Formula & Symmetry & System & Method & Remark & Result & lab value \\
\hline
GeSi2N4 & Pm & at 6 GPa & GFN1-xTB (tight binding) & - & hole conductivity effective mass (directional harmonic mean) 2.036 m0 & - \\
BaHf₂O₆Pb & Pmm2, no. 25 & - & r2SCAN & doubtful & hole conductivity effective mass (directional harmonic mean) 1.553 m0 & - \\
open-framework Si (Si24) & Cmcm & - & PBE & - & hole conductivity effective mass (directional harmonic mean) 0.300 m0 & Si (diamond, Fd-3m): hole mass 0.5 m_e (298 K) \\
ordered CuCl₀.₅Br₀.₅ & P3m1, no. 156 & - & r2SCAN & - & hole conductivity effective mass (directional harmonic mean) 0.887 m0 & - \\
alpha-Bi₂O₅Se & Aem2, no. 39 & -4.5% biaxial strain in the (100) plane & LDA & - & hole conductivity effective mass (directional harmonic mean) 2.055 m0 & - \\
ClK₃Mo₂O₇ & P6₃/mmc, no. 194 & - & PBEsol & doubtful & hole conductivity effective mass (directional harmonic mean) 8.358 m0 & - \\
ordered Ti₀.₅Hf₀.₅O₂ & Cmmm, no. 65 & +1.6% biaxial strain in the (001) plane, other dimensions held & LDA & - & hole conductivity effective mass (directional harmonic mean) 2.235 m0; strain energy 8.308 meV atom⁻¹; mean in-plane normal stress in the tension-positive convention 7.702 GPa & - \\
AsIn₃P₂ & I4̄m2, no. 119 & - & PBE & - & hole conductivity effective mass (directional harmonic mean) 0.068 m0 & - \\
HfZrSe4 & - & sheet, +3% biaxial strain in its plane & PBE & - & hole conductivity effective mass (directional harmonic mean) 0.185 m0 & - \\
Al3PAsSb & Cm & - & LDA & doubtful & hole conductivity effective mass (directional harmonic mean) 0.412 m0 & - \\
NbO₅Ta & Pmc2₁, no. 26 & - & RPBE & doubtful & hole conductivity effective mass (directional harmonic mean) 4.445 m0 & - \\
ordered In₀.₅Al₁.₅O₃ & R3, no. 146 & - & PBEsol & - & hole conductivity effective mass (directional harmonic mean) 2.112 m0 & - \\